Calculated properties

- La4GeTe3 (#65): r2SCAN+rVV10 magnetic moment 0.0 μB/atom
- MnNi2In4 (P4/mmm): r2SCAN magnetic moment 0.0 μB/atom
- LiNb3O8 (#14): HSE06 magnetic moment 0.0 μB/atom
- NaAg8Al4 (I4/mmm): r2SCAN magnetic moment 0.0 μB/atom
- ordered Ga0.5Al0.5Sb (#160): r2SCAN+rVV10 magnetic moment 0.0 μB/atom
- FeCo6Al5 (#164): r2SCAN (remark: the magnetic order is undecided) magnetic moment 0.0 μB/atom
- Bi2Sb2Te3Se3 (R3m): r2SCAN+rVV10 magnetic moment 0.0 μB/atom
- InSe2 (#14): r2SCAN+rVV10 magnetic moment 0.0 μB/atom
- Sc4Pt2In5 (#10): r2SCAN magnetic moment 0.0 μB/atom
- ZnAlAsS (#24): r2SCAN magnetic moment 0.0 μB/atom
- Ca3ZnO (#63): r2SCAN magnetic moment 0.0 μB/atom
- CuNpSe2 (#14): r2SCAN magnetic moment 1.0 μB/atom
- SnTe (Pnma): optB86b-vdW magnetic moment 0.0 μB/atom
- ordered Hf0.25Zr0.75 (#194): r2SCAN magnetic moment 0.0 μB/atom
- AlGeSe3 (#162): r2SCAN+D4 magnetic moment 0.0 μB/atom
- Cu2HgGeSe3S (#8): HSE06 magnetic moment 0.0 μB/atom